Computed values

* NH2/H-terminated AlN(10-10) (one NH2 on each surface Al, one H on each surface N), band of the symmetric N-C stretch of CH3 bonded to N (3 modes per cell) at the reacting site after the step N-H* + Hf(NMe2)4 → N-Hf(NMe2)3* + HNMe2, cell covering 0.9 square nanometres: DFT-PBEsol (remark: not checked against measurements; the product may have lower forms) IR intensity per cell with the field normal to the surface 19 km/mol
* RuSi [Pm-3m, cubic], vacancy-mediated migration of In, substitutional on the Ru site, paired with V_Ru: PBEsol on r2SCAN geometries (remark: not checked against measurements; may not be converged with the cell's size) Eb(solute–vacancy), with Eb > 0 for attraction 0.41 eV
* diamond cubic Si, Ga_Si–S_Si complex, charge 0, spin 1/2, about C3v symmetry, nucleus: S with 3 Si at 2.39 to 2.40 Å and 1 Ga at 2.59 Å, part of the defect, 2.39 Å from the atom with the most spin: DD-PBE0 on HSE06 geometries (remark: probably depends on the cell's size; the isotropic part lacks core polarization) isotropic hyperfine parameter a for ³³S 219 MHz, b(³³S) [A∥ = a + 2b] 2.12 MHz
* single Mg_Co defect in the first atomic layer of CoSi2(110) (Co/Si termination), optimized geometry has Mg off its nominal site: BEEF-vdW on rescaled rev-vdW-DF2 geometries (remark: the same calculation in rev-vdW-DF2 missed its lab check on pure metals) substitution energy of Mg for Co relative to solid Mg and ferromagnetic bulk Co 0.64 eV, segregation energy relative to the equivalent site 3.8 Å below the surface (negative if this site is favored) -2.48 eV
* wurtzite ZnO alloyed with Ca at 25% of the cation sites, (0001) film with εxx = εyy = -1% in the film plane, one Zn36Ca12O48 SQS supercell, all dipoles reversed together via the layered hexagonal structure: r2SCAN+rVV10 (remark: not checked against measurements) transition-state energy for polarization switching, relative to the initial polar state 169.7 meV per formula unit, energy difference between the reversed and initial states at fixed dopant positions 5.6 meV per formula unit, ½ΔP on switching, c-axis component 75.3 μC/cm2
* otherwise clean Si0.5Ge0.5(001)-2×1 with its in-plane lattice constant fixed to that of Si (strain −2.0%), reaction GeH2* → GeH* + H* (decomposition of an adsorbed fragment; the group's H moves to a surface Si atom that is two bonds from its site) bridging the two atoms of one dimer (Si and Si), cell cross-section 2.36 nm² parallel to the surface: RPBE//r2SCAN+rVV10 (remark: not checked against measurements; one random arrangement of the alloy; the path was followed in a higher electronic state) reaction energy ΔE -0.27 eV
* the aqueous oxidation of the Si-Ge bond of SiH2(OH)-GeH3 (a cluster model of SiGe) by peracetic acid with HF, 3 further explicit waters, etchant at 1 mol/L, its parts already together, multistep oxidation: ωB97M-V/SMD//B3LYP-D4 (remark: this method missed its lab check; ωB97M-V's barriers for Ge and SiGe are far above those from measured etch rates) gas-phase electronic component of the free-energy barrier at 25 °C 54.9 kJ mol⁻¹, continuum solvation contribution to the Gibbs energy of activation at 25 °C -34.3 kJ mol⁻¹, ZPE contribution to ΔG‡ at 25 °C 7.5 kJ mol⁻¹, thermal enthalpy term ΔH‡_therm of the Gibbs energy of activation at 25 °C -0.7 kJ mol⁻¹, −TΔS contribution to ΔG‡ at 25 °C 53.9 kJ mol⁻¹
* reaction Ru(hfac)2(CO)2* → Ru(CF3C(O)CC(CF3)O)(hfac)(CO)2* + H* on Ru(0001) precovered with 12.6 Si per nm², 1.59 nm² cell, hfac: hexafluoroacetylacetonate: optB88-vdW//rev-vdW-DF2 (remark: the same calculation in rev-vdW-DF2 missed its lab check on clean surfaces' barriers; the layer has a lower arrangement that the search missed; the layer rearranges into a lower form than its reference; the search may have missed a lower arrangement of the layer) transition-state energy relative to the gas-phase reactant -0.69 eV
* ZrHfO4 [Pc, monoclinic], Al_Zr–F_O complex, polar orthorhombic phase, Hf and Zr in alternate (001) planes, charge +1, spin 1/2, on the O site with 2 Hf and 1 Zr at a mean 2.11 Å, about C1 symmetry, nucleus: Zr with 7 O at 2.08 to 2.26 Å, 3.6 Å from the atom with the most spin: r2SCAN on HSE06 geometries (remark: a lower, rearranged state exists) e²qQ/h (⁹¹Zr) -15.7 MHz, local spin population from Voronoi analysis -0.002 electrons
* monoclinic ZrO2, Ti_Zr–F_i complex, most favourable atomic arrangement for each defect charge: DFT-r2SCAN (remark: the supercell may bias an open shell's anisotropy; not checked against measurements) formation energy shift per percent of tensile biaxial (001) strain, q = -2, at EF = EV 19 meV/%, strain derivative of the defect formation energy under uniaxial tension along [100], charge state -2, Fermi level at the VBM -29 meV/%
* aqueous [Mn(C2H8N2)2(H2O)2]²⁺, octahedral, sextet, ligand bound by 4 amine N; ligand, in any protonation state: ethylenediamine: B3LYP-D4/C-PCM with no outer waters O-H bond distance (most positive H) 0.971 Å, zero-point energy 722.9 kJ mol⁻¹, coordination number of manganese 6
* Si vacancy defect near the (001) Si/Si2N2O interface, 3.5 Å into Si from interface 1, 4-fold Si-coordinated site: DFT-r2SCAN (remark: one site in one model; one charge is only metastable; a broken-symmetry spin state; the same calculation in HSE06 missed its lab check) ε(+1/0) − E_VBM, Si -0.12 eV